According to r²SCAN, PdNdAs (space group P6_3/mmc, no. 194) (remark: 4f moments left out) has a magnetic moment of 0.00 μB per atom.

According to r2SCAN+rVV10, ScCuS2 (space group P3m1, no. 156) has a magnetic moment of 0.00 μB per atom.